DFT results

Sc10CuAu [I4/mmm] was studied in DFT-r2SCAN, where its average volume per atom equals 23 Å^3/atom.